Simulation summary

H-decorated V_O near the interface of amorphous Al2O3 on SnO(001), 1.1 Å deep in a-Al2O3, measured from interface 1; TASK (remark: one site in one model; shallow levels aren't counted; a nearby site is lower; a lower state of another sort isn't counted); stable charge state across the SnO band gap: 1 e